CH3CH2OH(a) → CH3CH2O(a) + H(a) on Ru(0001) precovered with 1.3 1,5-COD/nm², 1.59 nm² cell, cod: 1,5-cyclooctadiene
functional: rev-vdW-DF2
O-H distance in the transition state (breaking bond): 1.43 Å
magnitude of the transition state's imaginary frequency (rigid slab): 913 cm-1
net Bader charge on the adsorbate in the transition state: -0.42 e
zero-point correction to the forward barrier: -0.23 eV

gas-phase ligand exchange Cu(P(CH3)3)(acac) + Zn(C2H5)2 → Cu(P(CH3)3)(C2H5) + Zn(C2H5)(acac), acac: acetylacetonate
functional: transition-state theory with Eckart tunneling on PBE0-D3(BJ)//ωB97X-D3(BJ)
remark: not checked against measurements; a lower saddle may exist; overstated, as the saddle lies below the reactants; another path may be far faster
log10 of the rate constant in cm³ molecule⁻¹ s⁻¹ (100 °C, high-pressure limit): -14.3
log10 of the rate constant in cm³ molecule⁻¹ s⁻¹ (200 °C, high-pressure limit): -14.9
log10 of the rate constant in cm³ molecule⁻¹ s⁻¹ (300 °C, high-pressure limit): -15.3
log10 of the rate constant in cm³ molecule⁻¹ s⁻¹ (400 °C, high-pressure limit): -15.5

monoclinic Ga2O3, substitutional strontium impurity at the gallium site (Sr_Ga), charge +2, spin 3/2, on the Ga site with 6 O at a mean 2.00 Å, about Cs symmetry, nucleus: O with 2 Ga at 1.87 Å and 1 Sr at 2.34 Å, 3.82 Å from the atom with the most spin
functional: PBEsol on HSE06 geometries
remark: a lower, rearranged state exists; a state with opposed spins is lower; the ground state is unsure
isotropic ¹⁷O hyperfine coupling a: -20.1 MHz
axial ¹⁷O hyperfine coupling b (A∥ = a + 2b): -23.2 MHz
net spin on the atom (in its Voronoi cell): 0.448 electrons

H2O* + I* → HI* + OH* over Mo(110) at an I precoverage of 6.2 per nm², 1.12 nm² cell
functional: harmonic transition-state theory on r2SCAN+rVV10//rev-vdW-DF2
remark: the same calculation in rev-vdW-DF2 missed its lab check on clean surfaces' barriers; the path may rise further; only an estimate, as no saddle converged
log10 of the forward rate constant in s⁻¹ (200 °C, per site at unit coverages): 0.0
log10 of the forward rate constant in s⁻¹ (300 °C, per site at unit coverages): 2.0
log10 of the forward rate constant in s⁻¹ (400 °C, per site at unit coverages): 3.4
log10 of the backward rate constant in s⁻¹ (300 °C, per site at unit coverages): 10.7

Be-doped Ge (Fd-3m, 3.12 at.% substitutional Be, 1.4×10²¹ cm⁻³), periodic array of neutral dopants, at the undoped r2SCAN lattice, no spin-orbit coupling, conduction band edge taken at L
functional: HSE06 on r2SCAN geometries
remark: not checked against measurements
Fermi level below the valence band edge: 0.746 eV
Fermi level below the conduction band edge: 1.380 eV

reaction Ti(cyclo[CCHCHCHCH])(CH3)2(Cp)* → Ti(CH3)2(Cp)* + cyclo[CCHCHCHCH]* on Si/Ti-terminated C54-TiSi2(131) (axes a < b < c)
functional: optB88-vdW//rev-vdW-DF2
remark: the same calculation in rev-vdW-DF2 missed its lab check; an adsorbate's ring lies on the surface, and has nearly left its metal
activation barrier from the adsorbed reactant: 0.94 eV

a-Ta2O5 with OH coverage of 4.7 nm⁻², surface O atom (bonded to H and Ta, and to Zr of the adsorbate; donating an H bond to O; 1.1 Å below the adsorbate-free surface's top heavy atom) beside the adsorbed product of the step O-Zr(NMe2)3* + H2O → O-Zr(NMe2)2(OH)* + HNMe2 (earlier: Zr(NMe2)4 binds at O-H and loses NMe2 as HNMe2), coverage 0.79 per nm²
functional: r2SCAN ΔSCF on r2SCAN+rVV10 geometries
remark: its lab check passed, but had no case like this; one small patch, and a learned potential made the glass; the surface is metastable, as it has a lower form; one NMe2 had taken a further hydrogen beforehand, which the equation doesn't show; the product may have lower forms
core-level O 1s binding energy (from the vacuum level of the adsorbate-free surface, calibrated to one measured line): 536.34 eV
core-level O 1s binding-energy shift (relative to the substrate's own line): 1.11 eV
initial-state part of the O 1s shift (relative to the substrate's own line): 0.24 eV
final-state (screening) part of the O 1s shift (relative to the substrate's own line): 0.87 eV

amorphous In-Zn oxide (In:Zn = 1:2), Zn atom (with a share of the trapped electrons; neighbours O at 1.93, 1.99 and 2.15 Å; nearest metal Zn at 2.36 Å; 2.96 Å from the defect) at interstitial H (charge -1; as a hydroxyl; nearest metals Zn at 2.2 Å, Zn at 2.5 Å, Zn at 2.6 Å, In at 2.8 Å and In at 2.9 Å)
functional: LAK ΔSCF on r2SCAN geometries
remark: not checked against measurements; a learned potential made the glass; it may ionize in a larger cell; metals trap two of the electrons, and in HSE06 such forms are almost never as stable as charge +1; without the cell's charged background, about 0.2 eV higher per unit of positive charge
core-level Zn 2p binding-energy shift (relative to its element's mean in the defect-free film): -0.89 eV

MoP [P-6m2], Bi migration by the vacancy mechanism, on Mo's site, paired with a vacancy of Mo, rich limits set by the pure elements or spontaneous vacancies, ignoring other compounds
functional: RPBE on r2SCAN geometries
remark: the same calculation in r2SCAN missed its lab check; a structure wasn't relaxed in its final electronic state; a saddle isn't fully relaxed; an upper bound; diffusion in real samples may be far faster
activation energy of diffusion with equilibrium vacancies (Mo-rich): 5.40 eV
activation energy of diffusion with equilibrium vacancies (P-rich): 4.15 eV

NiSi [Pnma], randomly placed Ti atoms on Ni sites, 6.2 per 100 lattice sites, or 12% of the Ni sites
functional: GGA-PBEsol
remark: a cell changed shape, which a film might not allow
density: 5.76 g/cm³
volume change from the perfect crystal with as many sites (uncertain by 0.5 points or more): 4.1 %

product complex (PC) for the ligand exchange Ta(CH3O)5(g) + Al(CH3)3(g) → Ta(CH3O)4(CH3)(g) + Al(CH3O)(CH3)2(g), singlet
functional: ωB97M-V//ωB97X-D3(BJ)
remark: not checked against measurements
enthalpy at 298 K relative to the separated reactants: -191.4 kJ/mol

elementary step Al(C2H5)2Cl* + * → Al(C2H5)Cl* + C2H5* on Al-terminated NiAl(100)
functional: harmonic transition-state theory on r2SCAN+rVV10//rev-vdW-DF2
remark: the same calculation in rev-vdW-DF2 missed its lab check on barriers
log10 of the forward rate constant in s⁻¹ (200 °C): 10.7
log10 of the forward rate constant in s⁻¹ (300 °C): 11.1
log10 of the forward rate constant in s⁻¹ (400 °C): 11.3
log10 of the backward rate constant in s⁻¹ (300 °C, per site at unit coverages): 6.2
log10 of the reaction probability per collision from the gas (300 °C): 0.0

one Bi adatom at the A step of Zn(0001), the step with a square microfacet
functional: RPBE
energy at the step's foot relative to the terrace: -0.837 eV

bare GaN(10-10), F atom (bonded to Mo; F-Mo 1.82 Å; one of 2 alike) of intact adsorbed MoF6, coverage 1.01 per nm²
functional: r2SCAN ΔSCF on r2SCAN+rVV10 geometries
remark: not checked against measurements
initial-state part of the F 1s shift (relative to F bonded to Mo in gaseous MoF6): -1.12 eV

zinc-blende GaAs [F-43m], Ga on As's site next to Si on As's site, charge 0, spin 1/2, about C1 symmetry, nucleus: Ga with 3 As at 2.42 to 2.49 Å and 1 Ga at 2.50 Å, 2.5 Å from the atom with the most spin
functional: HSE06
remark: sensitive to the k-mesh; the isotropic part lacks core polarization
principal ⁶⁹Ga hyperfine value (smallest in size): 134 MHz
principal ⁶⁹Ga hyperfine value (middle in size): 137 MHz
principal ⁶⁹Ga hyperfine value (largest in size): 235 MHz

monoclinic HfO2, substitutional tungsten impurity at the hafnium site next to a substitutional carbon impurity at the oxygen site (W_Hf–C_O), charge -2, spin 1, on the O site with 4 Hf at a mean 2.20 Å, about C1 symmetry, nucleus: Hf with 6 O at 2.06 to 2.28 Å and 1 C at 2.17 Å, 3.24 Å from the atom with the most spin
functional: HSE06
net spin on the atom (in its Voronoi cell): 0.032 electrons
net s spin on the atom (in its PAW sphere): 0.001 electrons
net p spin on the atom (in its PAW sphere): 0.001 electrons
net d spin on the atom (in its PAW sphere): 0.026 electrons

amorphous gallium-zinc oxide (1:5 Ga:Zn), Zn atom (bonded to 4 O; 3.16 Å from the defect) at interstitial H (charge -1; as H on metal; nearest metals Zn at 1.6 Å, Zn at 1.6 Å, Zn at 2.8 Å, Zn at 2.9 Å and Zn at 3.2 Å)
functional: r²SCAN
remark: such values missed their lab check; a learned potential made the glass; usually not the lowest form at this charge; includes a lasting rearrangement of the glass; the sign means little, as η is near 1
quadrupole coupling C_Q of ⁶⁷Zn: -15.0 MHz
field-gradient asymmetry η: 0.93

cubic (zinc-blende) ZnS(110) with one H2S per top Zn, 1/3 dissociated as SH + H, etch step *Zn + *SH + HCl(g) → *Zn-Cl + H2S(g) (HCl turning SH into H2S), 1.22 nm² cell
functional: r2SCAN+rVV10
remark: the reference surface relaxed to a lower form
Zn-Cl distance in the product between the atoms that were meant to bond: 4.48 Å

an As vacancy with added H near the interface of Al2O3 on As-terminated GaAs(001), 0.7 Å into the GaAs from interface 1, the upper As-terminated (001) face of GaAs against Al2O3
functional: HSE06
remark: one site in one model; shallow levels aren't counted; a stable charge may be missing; its depth differs with its charge
stable charge with the Fermi level at the VBM of GaAs: 0.00 e
stable charge with the Fermi level at the CBM of GaAs: -1 e

the aqueous cleavage of the Si-C bond of Si(OH)3-CH3 (a cluster model of a low-k organosilicate) by acid hydrolysis with H3O⁺, 4 further explicit waters, etchant at 1 mol/L, dissociative path
functional: DLPNO-CCSD(T)/CBS//B3LYP-D4 plus ωB97M-V/SMD solvation
remark: this method missed its lab check; in ωB97M-V/SMD it lies below a neighboring minimum, so is no barrier from that side; probably too high, as the hydronium must stay beside the bond
Gibbs energy of the second transition state relative to the separated reactants (H transfer, 25 °C): 131.4 kJ/mol

AlN, substitutional germanium impurity at the aluminum site next to a substitutional germanium impurity at the aluminum site (Ge_Al–Ge_Al), charge +1, spin 1/2, about Cs symmetry, nucleus: Al with 4 N at 1.87 to 1.89 Å, 3.17 Å from the atom with the most spin, mean of 2 alike
functional: r2SCAN on HSE06 geometries
remark: this charge is never the stable one; the isotropic part lacks core polarization
isotropic ²⁷Al hyperfine coupling a: -8.90 MHz
axial ²⁷Al hyperfine coupling b (A∥ = a + 2b): -0.30 MHz

HCOOH* → HCOO* + H* on acac-precovered Rh(211) (1.7 acac/nm²), 1.78 nm² cell, acac: acetylacetonate
functional: r2SCAN+rVV10//rev-vdW-DF2
remark: the same calculation in rev-vdW-DF2 missed its lab check on clean surfaces' barriers; the slab's lower magnetic state isn't used; the clean surface's cell may differ in width
energy of the transition state less that on the clean surface, both relative to the gas: 0.04 eV

free-standing (001) slab of tetragonal (P42/nmc) Hf0.5Zr0.5O2 with 6 cation layers, indexed on a 3.6 × 3.6 × 5.2 Å cell, Hf and Zr in alternate planes, with 4 H2O taken up on each face per 26 Å² cell
functional: r2SCAN+rVV10
remark: this method missed its lab check; the bare film is only metastable; it may have no barrier to the lower form; only metastable
energy change from the bare film (per H2O taken up, negative if favorable): -1.041 eV

gas-phase dissociative electron attachment e⁻ + Ti(OMe)4(NHMe2) → Ti(OMe)3(NHMe2) + OCH3⁻
functional: ωB97M-V//ωB97X-D3(BJ)
remark: not checked against measurements
thermochemical threshold energy at 0 K: 2.23 eV